Computed values

LAK on r2SCAN geometries predicts that an In atom (bonded to 6 O; 3.45 Å from the defect) at interstitial H (charge -1; as H on metal; nearest metals In at 1.7 Å, In at 3.1 Å, In at 3.1 Å, In at 3.2 Å and In at 3.5 Å) in In2O3 (amorphous) (remark: such values missed their lab check, which had only other elements; a learned potential made the glass; usually not the lowest form at this charge; includes a lasting rearrangement of the glass; the sign means little, as η is near 1) has a ¹¹⁵In quadrupolar coupling constant C_Q of 124 MHz.
LAK on r2SCAN geometries gives an In atom (bonded to 6 O; 3.85 Å from the defect) at an O vacancy (charge +2; the missing O was bonded to 4 In; nearest metals In at 2.0 Å, In at 2.2 Å, In at 2.3 Å, In at 2.3 Å and Ga at 3.4 Å) in amorphous In-Ga-Zn oxide (In:Ga:Zn = 10:1:1) (remark: such values missed their lab check, which had only other elements; a learned potential made the glass) a ¹¹⁵In quadrupolar coupling constant C_Q of -195 MHz.
LAK on r2SCAN geometries predicts that an In atom (bonded to 5 O; 3.55 Å from the defect) at an O vacancy holding one H (charge -1; as H on metal; the missing O was bonded to 3 In; nearest metals In at 1.8 Å, In at 2.1 Å, In at 2.7 Å, In at 3.5 Å and In at 3.6 Å) in amorphous In-Zn-O with In:Zn = 2:1 (remark: such values missed their lab check, which had only other elements; a learned potential made the glass; it may ionize in a larger cell; metals trap two of the electrons, and in HSE06 such forms are almost never as stable as charge +1) has a ¹¹⁵In quadrupolar coupling constant C_Q of -161 MHz.
HSE06 on r2SCAN geometries predicts that an In atom (bonded to 5 O; to 6 O without the defect; 2.68 Å from the defect) at an O vacancy (charge +2; the missing O was bonded to 4 In; nearest metals In at 2.1 Å, In at 2.2 Å, In at 2.4 Å, In at 2.7 Å and In at 3.2 Å) in amorphous In-Ga oxide (In:Ga = 2:1) (remark: such values missed their lab check, which had only other elements; a learned potential made the glass; the sign means little, as η is near 1) has a ¹¹⁵In quadrupolar coupling constant C_Q of -225 MHz.
LAK on r2SCAN geometries gives an In atom (bonded to 6 O; 2.53 Å from the defect) at interstitial H (charge +1; as a hydroxyl; nearest metals Zn at 2.3 Å, In at 2.5 Å, In at 2.6 Å, In at 2.8 Å and In at 2.9 Å) in amorphous In-Zn-O with In:Zn = 1:2 (remark: such values missed their lab check, which had only other elements; a learned potential made the glass) a ¹¹⁵In quadrupolar coupling constant C_Q of -198 MHz.
HSE06 on r2SCAN geometries gives an In atom (with a share of the trapped electrons; neighbours O at 2.09, 2.16, 2.23 and 2.49 Å; nearest metal In at 2.75 Å; 3.03 Å from the defect) at interstitial H (charge -1; as a hydroxyl; nearest metals Zn at 2.3 Å, Zn at 2.4 Å, In at 3.0 Å, Ga at 3.0 Å and In at 3.0 Å) in amorphous InGaZnO4 (cooled at 270 K/ps) (remark: such values missed their lab check, which had only other elements; a learned potential made the glass; metals trap two of the electrons, and in HSE06 such forms are almost never as stable as charge +1) a ¹¹⁵In quadrupolar coupling constant C_Q of -295 MHz and a quadrupolar asymmetry parameter ηQ of 0.24.
r2SCAN meta-GGA predicts that an In atom (bonded to 5 O; 3.12 Å from the defect) at interstitial H (charge +1; as a hydroxyl; nearest metals Zn at 2.3 Å, Zn at 2.3 Å, Zn at 2.6 Å, In at 2.6 Å and In at 2.8 Å) in amorphous In-Zn-O with In:Zn = 1:1 (remark: such values missed their lab check, which had only other elements; a learned potential made the glass) has a ¹¹⁵In quadrupolar coupling constant C_Q of 284 MHz and a quadrupolar asymmetry parameter ηQ of 0.43.
LAK on r2SCAN geometries predicts that an In atom (bonded to 4 O; to 5 O without the defect; 2.38 Å from the defect) at an O vacancy (charge +2; the missing O was bonded to 3 In and 1 Ga; nearest metals In at 2.4 Å, In at 2.4 Å, Ga at 2.5 Å, In at 2.6 Å and Ga at 3.1 Å) in amorphous In-Ga-O with In:Ga = 1:1 (remark: such values missed their lab check, which had only other elements; a learned potential made the glass; includes a lasting rearrangement of the glass) has a ¹¹⁵In quadrupolar coupling constant C_Q of 262 MHz.
r2SCAN with semicore states gives an In atom (bonded to 5 O at 2.10 to 2.19 Å) in a-In–Ga–Zn–O with cation ratio In:Ga:Zn = 2:1:3 (non-defective cell, melt-quench realization 7) (remark: such values missed their lab check, which had only other elements; a learned potential made the glass) a ¹¹⁵In quadrupolar coupling constant C_Q of 275 MHz.
r2SCAN meta-GGA gives an In atom (with a share of the trapped electrons; neighbours O at 2.08, 2.28, 2.34 and 2.40 Å; nearest metal Ga at 2.79 Å; 4.92 Å from the defect) at interstitial H (charge -1; as a hydroxyl; nearest metals Ga at 2.3 Å, Ga at 2.6 Å, Zn at 2.6 Å, Ga at 2.7 Å and In at 2.9 Å) in a-In–Ga–Zn–O with cation ratio In:Ga:Zn = 3:2:1 (remark: such values missed their lab check, which had only other elements; a learned potential made the glass; it may ionize in a larger cell; metals trap two of the electrons, and in HSE06 such forms are almost never as stable as charge +1) a ¹¹⁵In quadrupolar coupling constant C_Q of -300 MHz and a quadrupolar asymmetry parameter ηQ of 0.62.
HSE06 on r2SCAN geometries gives an In atom (bonded to 4 O; to 5 O without the defect; 2.17 Å from the defect) at an O vacancy with one H 2.3 Å away (charge -1; as H on metal; the missing O was bonded to 4 In; the metals nearest to the vacant site are Ga at 1.6 Å, In at 2.2 Å, In at 2.3 Å, In at 2.6 Å and In at 3.7 Å) in amorphous In-Ga oxide (In:Ga = 3:1) (remark: such values missed their lab check, which had only other elements; a learned potential made the glass; it may ionize in a larger cell; metals trap two of the electrons, and in HSE06 such forms are almost never as stable as charge +1) a ¹¹⁵In quadrupolar coupling constant C_Q of 345 MHz.
HSE06 on r2SCAN geometries gives an In atom (bonded to 6 O; 3.57 Å from the defect) at an O vacancy with one H 2.7 Å away (charge -1; as H on metal; the missing O was bonded to 1 In and 3 Zn; the metals nearest to the vacant site are Zn at 1.6 Å, Zn at 1.8 Å, In at 2.0 Å, Zn at 2.2 Å and Zn at 3.1 Å) in a-In–Ga–Zn–O with cation ratio In:Ga:Zn = 5:1:6 (remark: such values missed their lab check, which had only other elements; a learned potential made the glass; it may ionize in a larger cell; metals trap two of the electrons, and in HSE06 such forms are almost never as stable as charge +1) a ¹¹⁵In quadrupolar coupling constant C_Q of 153 MHz.
HSE06 on r2SCAN geometries predicts that an In atom (bonded to 5 O; 3.45 Å from the defect) at interstitial H (charge +1; as a hydroxyl; nearest metals Zn at 2.4 Å, In at 2.7 Å, In at 2.8 Å, In at 3.0 Å and In at 3.5 Å) in amorphous In-Zn oxide (In:Zn = 5:1) (remark: such values missed their lab check, which had only other elements; a learned potential made the glass) has a ¹¹⁵In quadrupolar coupling constant C_Q of 219 MHz.
LAK on r2SCAN geometries predicts that an In atom (bonded to 6 O; 3.75 Å from the defect) at interstitial H (charge -1; as H on metal; nearest metals Ga at 1.7 Å, In at 1.9 Å, Ga at 3.1 Å, Ga at 3.2 Å and In at 3.2 Å) in amorphous In-Ga oxide (In:Ga = 1:2) (remark: such values missed their lab check, which had only other elements; a learned potential made the glass; usually not the lowest form at this charge; includes a lasting rearrangement of the glass) has a ¹¹⁵In quadrupolar coupling constant C_Q of 206 MHz.
HSE06 on r2SCAN geometries gives an In atom (bonded to 5 O; 2.74 Å from the defect) at interstitial H (charge +1; as a hydroxyl; nearest metals Zn at 2.2 Å, Zn at 2.4 Å, Zn at 2.4 Å, Zn at 2.7 Å and In at 2.7 Å) in amorphous In-Zn-O with In:Zn = 1:5 (remark: such values missed their lab check, which had only other elements; a learned potential made the glass; includes a lasting rearrangement of the glass) a ¹¹⁵In quadrupolar coupling constant C_Q of -237 MHz.
r2SCAN meta-GGA gives an In atom (bonded to 5 O; 3.75 Å from the defect) at an O vacancy with one H 2.3 Å away (charge -1; as H on metal; the missing O was bonded to 2 In and 1 Zn; the metals nearest to the vacant site are In at 1.6 Å, In at 1.8 Å, Zn at 2.3 Å, Zn at 2.8 Å and Zn at 3.3 Å) in a-In–Ga–Zn–O with cation ratio In:Ga:Zn = 2:1:2 (remark: such values missed their lab check, which had only other elements; a learned potential made the glass; metals trap two of the electrons, and in HSE06 such forms are almost never as stable as charge +1) a ¹¹⁵In quadrupolar coupling constant C_Q of 167 MHz and a quadrupolar asymmetry parameter ηQ of 0.09.
LAK on r2SCAN geometries gives an In atom (bonded to 5 O; 3.99 Å from the defect) (the higher in coupling of 2 such) at an O vacancy holding two H (charge 0; as two H on metals; the missing O was bonded to 2 In and 2 Zn; nearest metals In at 2.1 Å, Zn at 2.3 Å, In at 2.4 Å, Zn at 2.6 Å and Zn at 3.7 Å) in amorphous In-Ga-Zn oxide (In:Ga:Zn = 5:1:3) (remark: such values missed their lab check, which had only other elements; a learned potential made the glass; the sign means little, as η is near 1) a ¹¹⁵In quadrupolar coupling constant C_Q of 220 MHz.
r2SCAN meta-GGA gives an In atom (with a share of the trapped electrons; neighbours O at 2.12, 2.25, 2.26 and 2.37 Å; nearest metal Ga at 2.51 Å; 3.59 Å from the defect) at interstitial H (charge -1; as a hydroxyl; nearest metals Zn at 2.3 Å, Zn at 2.4 Å, In at 2.6 Å, Ga at 2.6 Å and Ga at 2.7 Å) in a-In–Ga–Zn–O with cation ratio In:Ga:Zn = 2:3:1 (remark: such values missed their lab check, which had only other elements; a learned potential made the glass; metals trap two of the electrons, and in HSE06 such forms are almost never as stable as charge +1; includes a lasting rearrangement of the glass) a ¹¹⁵In quadrupolar coupling constant C_Q of -503 MHz and a quadrupolar asymmetry parameter ηQ of 0.69.
HSE06 on r2SCAN geometries gives an In atom (with a share of the trapped electrons; neighbours O at 2.12, 2.19, 2.24 and 2.30 Å; nearest metal Zn at 2.99 Å; 5.56 Å from the defect) at interstitial H (charge -1; as a hydroxyl; nearest metals In at 2.4 Å, Ga at 2.5 Å, In at 2.5 Å, In at 2.6 Å and Zn at 2.7 Å) in a-In–Ga–Zn–O with cation ratio In:Ga:Zn = 4:1:1 (remark: such values missed their lab check, which had only other elements; a learned potential made the glass; it may ionize in a larger cell; metals trap two of the electrons, and in HSE06 such forms are almost never as stable as charge +1; includes a lasting rearrangement of the glass) a ¹¹⁵In quadrupolar coupling constant C_Q of 298 MHz and a quadrupolar asymmetry parameter ηQ of 0.38.
LAK on r2SCAN geometries gives an In atom (with a share of the trapped electrons; neighbours O at 2.12, 2.17 and 2.33 Å; nearest metal Zn at 2.62 Å; 2.9 Å from the defect) at interstitial H (charge -1; as a hydroxyl; nearest metals Zn at 2.5 Å, Ga at 2.7 Å, In at 2.7 Å, Zn at 2.7 Å and In at 2.9 Å) in a-In–Ga–Zn–O with cation ratio In:Ga:Zn = 3:1:1 (remark: such values missed their lab check, which had only other elements; a learned potential made the glass; it may ionize in a larger cell; metals trap two of the electrons, and in HSE06 such forms are almost never as stable as charge +1) a ¹¹⁵In quadrupolar coupling constant C_Q of -336 MHz and a quadrupolar asymmetry parameter ηQ of 0.53.
LAK on r2SCAN geometries gives an In atom (bonded to 6 O; 2.72 Å from the defect) at an O vacancy (charge +2; the missing O was bonded to 1 In, 2 Ga and 1 Zn; nearest metals In at 2.0 Å, Ga at 2.3 Å, Zn at 2.4 Å, Ga at 2.4 Å and In at 2.7 Å) in a-In–Ga–Zn–O with cation ratio In:Ga:Zn = 1:3:2 (remark: such values missed their lab check, which had only other elements; a learned potential made the glass; includes a lasting rearrangement of the glass) a ¹¹⁵In quadrupolar coupling constant C_Q of 289 MHz.